Computed values

r2SCAN meta-GGA run on AcPt3 (P63/mmc) finished: magnetic moment = 0.00 μB per atom